Computed values

When bismuth-site copper (Cu_{Bi}) in rhombohedral AlBiO3 [R3c] (substitution level 1/8) is calculated with PET-OMat-S+D3(BJ) (machine-learned potential), the substitution energy E_sub is 3.56 eV.
We ran DFT (PBEsol) on the (11-20) surface of KOsF6 [R-3] (3.8 Å film) and found that its ionisation energy is 6.78 eV.
When an AuPdLaGe2(100) slab [P4/nmm] (6.6 Å thick film) is calculated with hybrid DFT (HSE06), the computed energy gap is 0.00 eV.
We ran DFT (LDA) on gallium-site indium (In_{Ga}) in GaRhY [Pnma] (substitution level 1/8) and found that its near-Fermi-level density of states (DOS, window half-width ≈ 0.4 eV) is 0.595 states/eV per atom.
When iron-site ruthenium (Ru_{Fe}) in Al2Ir2Fe2TiZr [P-4m2] (substitution level 1/8) is calculated with hybrid DFT (HSE06) (remark: doubtful: it includes the strain energy of another functional's geometry), the substitution energy E_sub is -1.87 eV.
When HfGeO4 [P4/nbm] is calculated with DD-r²SCANH, the median optical transition energy E_med is 12.22 eV.
We ran SOGGA11 on titanium-site copper (Cu_{Ti}) in B2 TiBe (substitution level 1/32) and found that its computed highest occupied to lowest unoccupied eigenvalue gap is 0.000 eV.
We ran r²SCAN+D3(BJ) on a two-dimensional structure of W2TaS3Se3 [Cm] (1-layer) and found that its heat of formation is -0.80 eV/atom.
We ran hybrid DFT (HSE06) on an IrNaRb2Cl6(11-20) slab [P-3m1] (10.5 Å thick film) and found that its nearest-neighbor distance averaged over all atoms is 2.575 Å, its slab thickness d between the centres of the outermost atoms is 10.32 Å and its closest atom–atom distance is 2.348 Å.
We ran hybrid DFT (HSE06) on Hg3PbTe4 [Pm-3m] and found that its computed energy gap is 0.00 eV.
When Y2Ba2SbAs [Cmcm] is calculated with vdW-DF-C09, the near-Fermi-level density of states (DOS, window half-width ≈ 0.4 eV) is 1.109 states/eV per atom.
When an ilmenite TiMgO3(10-11) slab (8.3 Å thick film) is calculated with hybrid DFT (HSE06), the nearest-neighbor distance averaged over all atoms is 1.852 Å, the slab thickness d between the centres of the outermost atoms is 7.752 Å and the closest atom–atom distance is 1.729 Å.
When LaZn2As2 [P-3m1] is calculated with SevenNet-0 (machine-learned potential), the elastic stiffness constant C44 is 28.19 GPa, the Voigt-Reuss-Hill Poisson ratio ν_VRH is 0.348, the polycrystalline longitudinal sound velocity is 3.948 km s⁻¹, the polycrystalline transverse sound velocity is 1.905 km s⁻¹ and the Debye temperature from elastic constants is 226.6 K.
When selenium-site bismuth (Bi_{Se}) in InAgSe2 [R-3m] (doped with 7.14% bismuth) is calculated with hybrid DFT (HSE06), the near-Fermi-level density of states (DOS, window half-width ≈ 0.4 eV) is 0.263 states/eV per atom.
When a neutral hydrogen interstitial (H_{i}) in ZnCu6Ni [P4/mmm] (32 atoms per supercell) is calculated with DFT (r2SCAN), the near-Fermi-level density of states (DOS, window half-width ≈ 0.4 eV) is 0.328 states/eV per atom.
When a neutral oxygen interstitial (O_{i}) in Al6CuAg [Fm-3m] (supercell size: 32 atoms, reference: pure elements) is calculated with DFT (r2SCAN), the E_form is -3.66 eV.
We ran SG4 on phosphorus-site tin (Sn_{P}) in hexagonal Cu3P (substitution level 1/6) and found that its near-Fermi-level density of states (DOS, window half-width ≈ 0.4 eV) is 0.191 states/eV per atom.
We ran DFT (PBEsol) on InCsBr2 [C2/c] and found that its computed energy gap is 2.20 eV.
When nitrogen-site sulfur (S_{N}) in Ti4C3N [Pm-3m] (substitution level 1/4) is calculated with SCAN, the near-Fermi-level density of states (DOS, window half-width ≈ 0.4 eV) is 0.253 states/eV per atom.
We ran PET-OMat-S (machine-learned potential) on a neutral cadmium vacancy defect (Vac_{Cd}) (next to 3 S and 1 Se) in Zn2Cd3SSe4 [Cm] (supercell size: 30 atoms, reference: pure elements) and found that its E_form is 3.52 eV.
When antimony-site titanium (Ti_{Sb}) in Cu3SbS4 [Pmn21] (substitution level 1/4) is calculated with DFT (r2SCAN), the substitution energy E_sub is -3.65 eV.
When a neutral vanadium vacancy defect (Va_{V}) in W2V2CN3 [Fmm2] (24 atoms per supercell) is calculated with PBEsol+DMFT, the largest long-lived d-shell local moment in the paramagnetic state is 0.417 μ_B and the maximum instantaneous local moment of a d shell is 1.751 μ_B.
When the (110) surface of CdSn4Te5 [I4] (13.9 Å film) is calculated with DFT (PBEsol), the ionisation energy is 4.31 eV.
We ran LDA+U on oxygen-site nitrogen (N_{O}) (2-fold site) in FeCsS2O8 [P-3] (doped with 12.5% nitrogen) (remark: not the ground state) and found that its net magnetic moment of the simulation cell (spin only) is 4 μ_B and its maximum site-projected spin moment is 4.122 μ_B.